DFT results

r2SCAN gives a Ge dangling bond (backed by three Ge) near the interface of nitrided GeO2 on Ge(001) (0.9 Å into the Ge from interface 1) (remark: one site in one model; one charge is only metastable; the same calculation in HSE06 failed its lab check on Si and SiC) a transition level above valence band of Ge (0/-1) of -0.18 eV.